Computed values

HSE06 gives magnesium zinc manganese oxide (Mg6ZnMnO8) (P4/mmm, no. 123) a max abs(m) in Mn atomic spheres of 4.15 μ_B. r2SCAN gives Mn4ZnSnC2 (P-6m2) a n(Sn 5p) per atom summed over filled states of 2.9, an occupied Sn 5p band center relative to the Fermi level of -4.66 eV, a n(C 2p) per atom summed over filled states of 3.4 and an occupied C 2p band center relative to the Fermi level of -5.31 eV. r2SCAN+rVV10 gives C13H16O2 (P-1) a ΔHf of -0.1 eV atom⁻¹. r2SCAN predicts that La3Ag2Ga intermetallic (P4/mmm, no. 123) has an average Bader volume per La atom of 25.0 Å^3, an average Bader volume per Ag atom of 30.2 Å^3 and an average Bader volume per Ga atom of 29.3 Å^3. r2SCAN+rVV10 predicts that francium cobalt sulfide (Fr2CoS2) (Ibam, no. 72) has a mean atomic volume of 32 A^3/atom. r2SCAN+rVV10 gives RbAuTe (Pmma) a ΔHf of -0.7 eV atom⁻¹. r2SCAN+rVV10 predicts that antiperovskite PbSr3O (Pm-3m, no. 221) has an ε″ (interband, 3 eV) of 12 and an ε″ (interband, 5 eV) of 4.3. r2SCAN gives titanium iridium nitride (Ti3IrN) (Cmcm, no. 63) an ε″ (interband, 3 eV) of 18 and an ε″ (interband, 5 eV) of 10. r2SCAN predicts that LiGe2O2(AsO4) (C2/c) has an electron DOS mass mde of 2.6 m_0, a conduction-band effective DOS at 300 K of 1e+20 per cm³, an energy separation to the next conduction band of 0.60 eV, a hole effective mass mp* of 2.7 m_0, a DOS effective mass m*_DOS (holes) of 4.7 m_0 and an effective density of states in the valence band at 300 K of 2.5e+20 per cm³. r2SCAN predicts that Ce2VCdAs2O2 (P-4m2) has a mean atomic volume of 19 A^3/atom. r2SCAN+rVV10 gives Tl3Sc3HfSe8 (R-3m) an average Bader volume per Tl atom of 30.0 Å^3, an average Bader volume per Sc atom of 10.7 Å^3, an average Bader volume per Hf atom of 13.3 Å^3 and an average Bader volume per Se atom of 32.6 Å^3. r2SCAN gives VFe3Ni4 intermetallic (I4/mmm, no. 139) a width of the hyperbolic region of 0.00 eV and a mean interband ε″ (800–2500 nm) of 36. r2SCAN+U gives (VO)3(AsO4)2·2H2O (P-1, no. 2) a stiffness matrix element C11 of 112 GPa, a stiffness matrix element C12 of 34.4 GPa, a stiffness matrix element C13 of 48.2 GPa, a stiffness matrix element C22 of 168 GPa, a stiffness matrix element C23 of 48.9 GPa and a stiffness matrix element C33 of 209 GPa. r2SCAN predicts that La2Cu2GeSi (P-6m2) has a reflection dip wavelength λ_dip of 490 nm and a reflectance at the dip of 38 %. r2SCAN gives Ra2PdO4 (I4/mmm) a Pd–O nearest-neighbor distance of 2.03 Å and a Ra–O nearest-neighbor distance of 2.83 Å. r2SCAN predicts that HfNaRb2OF5 (I4mm, no. 107) has a mean atomic volume of 16 A^3/atom. r2SCAN gives potassium aluminum oxide (KAl9O14) (P2_1/c, no. 14) an average Bader volume per K atom of 18.5 Å^3, an average Bader volume per Al atom of 3.4 Å^3 and an average Bader volume per O atom of 15.0 Å^3. r2SCAN shifted to the HSE06 gap predicts that ScDyO2Se (P2_1/m, no. 11) has a static refractive index n(0) of 2.28, an ε_inf of 5.21, an optical constant n at 589 nm of 2.38, a birefringence in the long-wavelength limit of 0.138, a birefringence Δn at 589 nm of 0.171 and an Abbe number of 18. r2SCAN predicts that TaNi4Cu (F-43m) has a n(Ta 5d) per atom summed over filled states of 4.1, an occupied Ta 5d band center relative to the Fermi level of -3.27 eV, a n(Ni 3d) per atom summed over filled states of 8.8, an occupied Ni 3d band center relative to the Fermi level of -2.38 eV, a n(Cu 3d) per atom summed over filled states of 9.7 and an occupied Cu 3d band center relative to the Fermi level of -3.20 eV. r2SCAN shifted to the HSE06 gap gives EuGe(PO4)2 (C2/m) an index of refraction along b at a wavelength of 589 nm of 1.69, an index of refraction at 589 nm along a principal axis tilted 18° from a of 1.69 and a refractive index at 589 nm at 13° to the c axis of 1.76. r2SCAN gives Ta6W5Mo intermetallic (Immm, no. 71) a Ta 5d projected DOS at the Fermi level (states/eV per Ta atom) of 0.50, a W 5d projected DOS at the Fermi level (states/eV per W atom) of 0.79 and a Mo 4d projected DOS at the Fermi level (states/eV per Mo atom) of 0.72. r2SCAN predicts that zirconium zinc aluminum carbide (Zr4ZnAlC2) (P-6m2, no. 187) has an ε″ (interband, 0.5 eV) of 36, an ε″ (interband, 0.75 eV) of 30, an ε″ (interband, 1 eV) of 31, an ε″ (interband, 1.25 eV) of 24, an ε″ (interband, 1.5 eV) of 16 and an ε″ (interband, 2 eV) of 10. r2SCAN+rVV10 gives C20H20N10NiO2S4 (P-1) a Ni–S nearest-neighbor distance of 2.15 Å. r2SCAN+rVV10 predicts that sodium protactinium plutonium selenide (Na2PaPuSe4) (P2/m, no. 10) has a site-projected magnetic moment of Pa of 1.21 μ_B and a site-projected magnetic moment of Pu of 5.05 μ_B.